Calculated properties

| crystal | system | method | remark | result |
|---|---|---|---|---|
| an extra O atom in amorphous Ta2N | in one cell, at the highest saddle of the easiest endless path, with nearby atoms Ta 1.95, Ta 2.00, Ta 2.00 Å away, without zero-point energy | PBEsol on rescaled r2SCAN geometries | not checked against measurements; the glass itself settled at a site, which makes this unsure; a most stable site has a host atom moved to another place, and a lower one may have been missed; for H in metallic glasses such barriers are mostly above the measured ones; a learned potential made the glass | activation energy of diffusion 2.09 eV |
| Ti at the position of one Al atom in amorphous Al2O3 between Mo(110) electrodes | site 2.6 Å from the electrode's outer plane (interface 1), 4 O neighbours, 8.9×10¹³ /cm² | HSE | one site in one model; a hybrid's energy for a metal is a doubtful reference; not checked against measurements | formation energy at the electrode's Fermi level (against hcp Ti and fcc Al) 0.38 eV |
| gaseous CH3C(O)NCH2 | p = 10 Pa, p(N2) = 100 Pa | unimolecular rate theory on ωB97M(2)//PBE0-D3(BJ) | the same calculation in ωB97M-V missed its lab check on main-group rates; faster routes may be missing | log10 of an upper bound on the total one-step unimolecular decomposition rate in s⁻¹ (100 °C) -23.3; log10 of an upper bound on the total one-step unimolecular decomposition rate in s⁻¹ (200 °C) -14.4; log10 of an upper bound on the total one-step unimolecular decomposition rate in s⁻¹ (300 °C) -8.6; log10 of an upper bound on the total one-step unimolecular decomposition rate in s⁻¹ (400 °C) -4.8; temperature at which an upper bound on the total one-step unimolecular decomposition rate reaches 0.01 s⁻¹ 505 °C |
| InP (F-43m) with Mg on 3.7% of the In sites (7.3×10²⁰ cm⁻³) | periodic array of neutral dopants, at the undoped r2SCAN+rVV10 lattice, no spin-orbit coupling | LAK on r2SCAN geometries | the same calculation in HSE06 missed its lab check | rise of the absorption edge 0.377 eV; optical effective mass of the holes 0.580 m_e; unscreened plasma energy 1.31 eV |